chlorinated monoclinic HfO2(-111), with 2.3 terminal Cl and 6.9 bridging Cl per nm², reaction Cl* + Hf(MeCp)2Me(OMe) → Me* + Hf(MeCp)2Cl(OMe) (Hf(MeCp)2Me(OMe) = methoxo(methyl)bis(methylcyclopentadienyl)hafnium), 1.31 nm² cell | HSE06-D3(BJ)//r²SCAN+rVV10 (remark: r2SCAN+rVV10 missed its lab check on barriers; includes the strain of a crowded layer) | activation barrier relative to the adsorbed state: 1.66 eV | E_TS relative to the separated reactants: 0.70 eV
bare TiN(100), reaction C2F3O2* → C2F3O* + O* at a full inhibitor layer of CF3COOH (bound by CF3COOH → C2O2F3* + ½ H2; 5.6 per nm²), 1.78 nm² cell | r²SCAN+rVV10 (remark: this method missed its lab check on layers' densities and losses) | E_a: 2.64 eV